Calculated properties

According to r2SCAN, Mg2Be3SSe4 [R3m, #160] has a volume per atom of 20.0 Å³ per atom.

According to SOGGA, Cs2RbScF6 [Fm-3m, #225] has a volume per atom of 20.3 Å³ per atom.

According to optPBE-vdW, Hg3Zn5S6Se2 [P3m1, #156] has a volume per atom of 23.7 Å³ per atom.

At the LDA level, oxygen [R-3m, #166] (pressurized to 1.5 GPa) shows a volume per atom of 12.9 Å³ per atom.